Computed values

Q: What does a collision-limit estimate on r2SCAN-D4//PBE0-D3(BJ) give for the gas-phase reaction ScCp2Et → ScCp2 + Et (remark: not checked against measurements)?
A: The log10 of an upper bound on the high-pressure rate constant in s⁻¹ (200 °C) is -5.2, the log10 of an upper bound on the high-pressure rate constant in s⁻¹ (300 °C) is -0.8 and the log10 of an upper bound on the high-pressure rate constant in s⁻¹ (400 °C) is 2.2.

Q: What does a collision-limit estimate on ωB97M(2)//PBE0-D3(BJ) give for the gas-phase reaction WOCl4(NH2Me) → WOCl4 + MeNH2 (remark: not checked against measurements)?
A: The log10 of an upper bound on the high-pressure rate constant in s⁻¹ (200 °C) is 5.8, the log10 of an upper bound on the high-pressure rate constant in s⁻¹ (300 °C) is 7.9 and the log10 of an upper bound on the high-pressure rate constant in s⁻¹ (400 °C) is 9.4.